DFT results

* gaseous SnCl2(OH2)⁻, doublet, in loosely held pieces, anion of: aquadichlorotin: ωB97X-D3(BJ) smallest Sn–Cl separation 2.491 angstrom, R_Sn–O 4.408 angstrom